{"formula": "W(110) with a (2×1) overlayer of 0.5 ML O in threefold hollow sites", "case": "reaction H2 → H* + H* (on the surface's metal atoms), 1.13 nm² supercell", "xc": "r2SCAN+rVV10", "QTAIM charge of the reacting W atom at the transition state [e]": 0.42}